crystal & system & method & remark & Franck–Condon energy EFC in final charge state -1, from the ground-state geometry of initial charge state 0 [eV] & mean number of phonons emitted (Huang–Rhys factor) on relaxing in charge state -1 from the charge 0 geometry \\
\hline
α-quartz SiO₂ & S atom occupying an O lattice site adjacent to a vacant O site, overall spin moment 0 μB when the defect charge is 0, 1 μB when it is -1 & HISS & the same atoms are lower as another defect; from an extrapolated curve; such values missed their lab check & 1.59 & 51 \\